First-principles data

We ran r²SCAN molecular dynamics on the recoil ejection of Mo from the surface of initially adsorbate-free Mo(110) slab with H added at an areal density of 7.2 nm⁻² (kick along the outward normal to the Mo atom, which has 10 Mo-Mo and 2 Mo-H bonds to the surface and lies 1.11 Å below the highest atom, 0.84 nm² cell at 0 K, one trajectory after a recoil of 8.211 eV) and found that its force on Mo at 13.99 fs (positive back toward the surface) is 2.81 eV/Å, its force on Mo at 27.19 fs (positive back toward the surface) is 2.27 eV/Å, its force on Mo at 42.59 fs (positive back toward the surface) is 2.52 eV/Å, its force on Mo at 60.19 fs (positive back toward the surface) is 2.53 eV/Å, its force on Mo at 79.99 fs (positive back toward the surface) is 2.23 eV/Å and its force on Mo at 106.39 fs (positive back toward the surface) is 1.51 eV/Å.